First-principles data

HSE06 gives CsAgBr2 (P4/nmm) a calculated lowest direct band-gap energy E_dir of 3.558 eV.

r2SCAN gives Zn3S2Se (P3m1) (+3% (0001) biaxial strain, out-of-plane dimension fixed) a calculated lowest direct band-gap energy E_dir of 1.999 eV.

r²SCAN+D3(BJ) gives CsI2 (C2/m) (-2% isotropic strain within the (100) plane) a calculated lowest direct band-gap energy E_dir of 1.858 eV.

WC gives LuGa2AlO6 (R-3) a calculated lowest direct band-gap energy E_dir of 3.412 eV.